Calculated properties

compound; system; method; effective coordination number of Ge; mean bond length of Ge [Å]; effective coordination number of Zr; mean bond length of Zr [Å]; effective coordination number of O; mean bond length of O [Å]
Ge-substituted ZrO2 with the tetragonal P42/nmc structure and an Ge cation fraction of 6.25%; clamped to the polar phase's (001) plane at -3% biaxial strain, in its own lowest orientation, one quasi-random Zr30Ge2O64 cell; r2SCAN+rVV10; 4.0; 1.782; 6.4; 2.127; 3.0; 2.091